Calculated properties

With HSE06 ΔSCF on r2SCAN+rVV10 geometries, we obtain for a Ga atom (in GaHO; bonded to O, and to 3 O of the surface) of the adsorbed product of the step O-H* + O-Ga(OH)2* → (O)2Ga(OH)* + H2O (earlier: GaMe3 binds at O-H and loses Me as CH4, then H2O replaces the grafted group's Me with OH, releasing CH4 (twice)) on HfO2(-111) (monoclinic, hydroxylated, 2.3 terminal OH nm⁻² + 2.3 bridging OH nm⁻²) (adsorbed at an areal density of 0.76/nm²) (remark: not checked against measurements; the product may have lower forms) a chemical shift of the Ga 2p3/2 binding energy referenced to Ga bonded to 3 C in trimethylgallium (TMG) vapor of -0.09 eV. With PBEsol ΔSCF on r2SCAN+rVV10 geometries, we obtain for a surface Ga atom (bonded to 3 As, and to O of the adsorbate; 0.2 Å below the adsorbate-free surface's top heavy atom) beside the adsorbed product of the step H2O → OH* + H* (H2O dissociates at a bond to H) on bare GaAs(110) (coverage 0.74 per nm²) (remark: its lab check passed, but had no case like this; the product may have lower forms) a binding energy offset of the gallium 2p3/2 photoemission peak from the substrate's own peak of -0.19 eV.